Calculated properties

* gaseous ZnH(NHtBu), name: (tert-butylamido)hydridozinc: ωB97M-V//ωB97X-D3(BJ) nitrogen 2p content of the orbital vacated by vertical electron removal 82 %, carbon 2p content of the orbital vacated by vertical electron removal 9 %, √⟨r²⟩ of the orbital emptied upon vertical ionization 1.5 Å
* SiO2 glass with six Si atoms per OH group (represented by Si36O75H6), one Xe atom, in the transition state at the diffusion bottleneck of one model cell, within a ring of 9 silicon and 9 oxygen atoms, centred 0.57 Å from the nearest atom of the undistorted glass, with a closest contact of 2.67 Å between Xe and H: r2SCAN+rVV10 (remark: the glass is a bond-switching model) highest harmonic frequency of the guest (host atoms fixed) 150 cm⁻¹, 2nd highest harmonic normal-mode frequency of the gas species with the glass network fixed 110 cm⁻¹
* amorphous InGaZnO4 cooled from the melt at 270 K/ps, O atom (bonded to 2 In, 1 Ga and 1 Zn; 3.15 Å from the defect) at an O vacancy holding two H (charge +2; as one H on metal and a hydroxyl; the missing O was bonded to 2 In and 1 Ga; nearest metals Ga at 1.8 Å, In at 2.4 Å, Zn at 2.9 Å, In at 3.0 Å and In at 3.7 Å): r²SCAN (remark: not checked against measurements; a learned potential made the glass; without the cell's charged background, about 0.2 eV higher per unit of positive charge; with the core hole its sign may differ) initial-state O 1s binding energy relative to the average for oxygen in the defect-free film -0.05 eV, initial-state chemical shift of the O 1s XPS binding energy from the same atom's defect-free value -0.19 eV
* molybdenum incorporated at one Si lattice site 1.5 Å beneath the CoSi2(111) surface (Si-terminated): RPBE on rescaled rev-vdW-DF2 geometries (remark: the same calculation in rev-vdW-DF2 missed its lab check on pure metals; the thin clean slab is slightly more stable with its upper planes slid) substitutional energy of Mo at the Si site (μ_Mo and μ_Si from the pure solids) 0.73 eV, E_seg (vs. equivalent site 6.1 Å deep, negative when this site is preferred) 0.24 eV
* the gas-phase ion-pair formation e⁻ + Zn(tBu) → Zn⁺ + tBu⁻ + e⁻: CCSD(T)//ωB97X-D3(BJ) (remark: not checked against measurements) thermochemical onset at 0 K 9.83 eV
* gaseous RhH, name: rhodium monohydride: ωB97M-V//ωB97X-D3(BJ) rhodium 5s content of the orbital vacated by vertical electron removal 44 %, rhodium 4d content of the orbital vacated by vertical electron removal 32 %, hydrogen 1s content of the orbital vacated by vertical electron removal 21 %, √⟨r²⟩ of the orbital emptied upon vertical ionization 1.6 Å
* gas-phase dissociative electron attachment e⁻ + Ta(SiMe3)Cl4 → Ta(SiMe3)Cl3 + Cl⁻: B2GP-PLYP-D3(BJ)//ωB97X-D3(BJ) (remark: not checked against measurements) thermochemical onset at 0 K 0.50 eV
* Ga substituting for one Cu atom at a depth of 1.2 Å in Cu(110): BEEF-vdW on rescaled rev-vdW-DF2 geometries (remark: the same calculation in rev-vdW-DF2 missed its lab check on pure metals) substitutional impurity formation energy (μ_Ga set by gaseous GaH3 minus 3/2 H2, μ_Cu by bulk solid Cu) -1.78 eV, E_seg (vs. equivalent site 3.7 Å deep, negative when this site is preferred) -0.11 eV